[GGA-PBE] CsKTe3 (space group Cmc2_1): CBM effective mass = 0.63 m_e
[GGA-PBE] ZnZr2, (100)-oriented film, around 8 angstroms thick, outermost zinc swapped out for gold: calculated electronic band gap = 0.00 eV
[r²SCAN] FeMnNi (space group I4mm), point defect Ni_Mn^{0}, supercell size: 54 atoms (remark: doubtful): total spin magnetic moment of the cell = 3.489 μ_B
[r²SCAN] lithium nitride hydride (Li4NH) (space group I4_1/a), (001)-oriented surface, 4.9 Å slab: surface energy σ = 0.84 J/m²
[DFT-LDA] AlGaN2 (space group P-4m2): calculated direct band gap = 2.769 eV
[GGA-PBEsol] Li4SiO4 (space group Cmcm): hole effective mass (harmonic mean over directions) = 2.679 m_e
[DFT-LDA] cubic ReO3 (space group Pm-3m), neutral C interstitial, 32-atom cell (remark: doubtful): D(E) averaged from about 0.4 eV below to about 0.4 eV above EF = 0.270 states/eV per atom
[r2SCAN+SOC] palladium (Pd), (111)-oriented surface, 13.4 Å slab: calculated electronic band gap = 0.00 eV [experiment: bulk Pd (Fm-3m): band gap 0 eV (a metal, no gap)]